Simulation summary

1. BiSb3Se4Te2 (Pm), +3% biaxial strain in the (001) plane: PBE+D3(BJ) energy relative to the unstrained cell 11.32 meV/atom, mean in-plane stress, positive in tension 2.096 GPa
2. AlInGa₂O₆ (P-3m1): r²SCAN (remark: doubtful) hole mass (harmonic mean over directions) 1.810 m_e